Computed values

- first transition state for Si-Ge bond cleavage by F⁻ in the SiGe cluster model SiH(SiH3)2-GeH3 in water, 3 further explicit waters, etchant at 1 mol/L, associative path; at this point: Si-F forms: B3LYP-D4/C-PCM Si–Ge_LG distance (LG: leaving group) 2.492 Å, magnitude of the imaginary frequency ν‡ 84 1/cm, silicon–fluorine separation along the forming bond 2.093 Å, entering group–reaction centre–leaving group angle 176 deg
- the first transition state in the aqueous oxidation of the Si-Ge bond of SiH2(GeH3)-GeH3 (a cluster model of SiGe) by H2O2 with NH3, 3 further explicit waters, etchant at 1 mol/L, its parts already together, multistep oxidation; at this point: Si-O forms: B3LYP-D4/C-PCM Si–Ge_LG distance (LG: leaving group) 2.394 Å, magnitude of the imaginary frequency ν‡ 78 1/cm, silicon–oxygen separation along the forming bond 2.335 Å, entering group–reaction centre–leaving group angle 79 deg
- the first transition state in the aqueous cleavage of the Si-Ge bond of SiHF2-GeH3 (a cluster model of SiGe) by water, 3 further explicit waters, in pure water, associative path; at this point: Si-O forms and 2 H transfers: B3LYP-D4/C-PCM Si–Ge_LG distance (LG: leaving group) 2.405 Å, magnitude of the imaginary frequency ν‡ 514 1/cm, silicon–oxygen separation along the forming bond 1.819 Å, entering group–reaction centre–leaving group angle 90 deg
- TS2 of the aqueous Si(GeH3)(OH)2-GeH3 + HF + H3O⁺ reaction (Si–Ge cleavage, cluster model of SiGe), 3 further explicit waters, etchant at 1 mol/L, its parts already together, associative path; at this point: Si-Ge breaks: B3LYP-D4/C-PCM Si–Ge_LG distance (LG: leaving group) 3.304 Å, magnitude of the imaginary frequency ν‡ 63 1/cm
- intermediate in the aqueous oxidation of the Si-Ge bond of SiH2(GeH3)-GeH3 (a cluster model of SiGe) by HO2⁻, 3 further explicit waters, etchant at 1 mol/L, multistep oxidation; at this point: adduct: B3LYP-D4/C-PCM Si–Ge_LG distance (LG: leaving group) 2.409 Å, new Si–O bond length 1.847 Å, ∠(new bond, bond to LG) 87 deg
- second intermediate in the aqueous cleavage of the Si-Ge bond of SiH(SiH3)2-GeH3 (a cluster model of SiGe) by water, 3 further explicit waters, in pure water, direct path with no adduct; at this point: with the bond broken and a new group on the center: B3LYP-D4/C-PCM Si–Ge_LG distance (LG: leaving group) 4.193 Å, new Si–O bond length 1.682 Å, ∠(new bond, bond to LG) 45 deg
- first intermediate in Si–Ge bond rupture by aqueous OH⁻ attack on a SiH(GeH3)(OH)–GeH3 cluster representing SiGe, 3 further explicit waters, etchant at 1 mol/L, associative path; at this point: adduct: B3LYP-D4/C-PCM Si–Ge_LG distance (LG: leaving group) 2.579 Å
- third transition state in the aqueous oxidation of the Si-Ge bond of SiH(OH)2-GeH3 (a cluster model of SiGe) by H2O2, 3 further explicit waters, etchant at 1 mol/L, multistep oxidation; at this point: Ge-O forms, Si-Ge breaks, O-O breaks and H transfer: B3LYP-D4/C-PCM Si–Ge_LG distance (LG: leaving group) 2.533 Å, magnitude of the imaginary frequency ν‡ 494 1/cm
- second transition state in the aqueous oxidation of the Si-Ge bond of Si(GeH3)3-GeH3 (a cluster model of SiGe) by HO2⁻, 3 further explicit waters, etchant at 1 mol/L, multistep oxidation; at this point: Ge-O forms, Si-Ge breaks and O-O breaks: B3LYP-D4/C-PCM Si–Ge_LG distance (LG: leaving group) 2.524 Å, magnitude of the imaginary frequency ν‡ 517 1/cm
- second intermediate species formed as HF splits the silicon–germanium bond of Si(GeH3)3-GeH3 (a cluster mimicking SiGe) in aqueous solution, 3 further explicit waters, etchant at 1 mol/L, associative path; at this point: with the bond broken and a new group on the center: B3LYP-D4/C-PCM Si–Ge_LG distance (LG: leaving group) 3.850 Å, new Si–F bond length 1.677 Å, ∠(new bond, bond to LG) 177 deg
- transition state 3 of the SiH(GeH3)(SiH3)-GeH3 + HF2⁻ reaction in water (Si–Ge scission pathway, cluster model of SiGe), 3 further explicit waters, etchant at 1 mol/L, associative path; at this point: 2 H transfers: B3LYP-D4/C-PCM Si–Ge_LG distance (LG: leaving group) 3.941 Å, magnitude of the imaginary frequency ν‡ 912 1/cm
- first intermediate in the aqueous cleavage of the Si-Ge bond of SiH(GeH3)(SiH3)-GeH3 (a cluster model of SiGe) by F⁻, 3 further explicit waters, etchant at 1 mol/L, associative path; at this point: adduct: B3LYP-D4/C-PCM Si–Ge_LG distance (LG: leaving group) 2.393 Å, new Si–F bond length 1.921 Å, ∠(new bond, bond to LG) 91 deg